BaFeTeO₆(11-20) slab (P312), 5.1-Å-thick slab
functional: r2SCAN+rVV10
ionization potential (IP): 6.95 eV

BaMgZn₂Ga₂ (P-3m1), neutral missing gallium atom (V_Ga), 24 atoms per supercell
functional: mBEEF
electronic density of states near the Fermi level (within about 0.4 eV): 0.433 states/eV per atom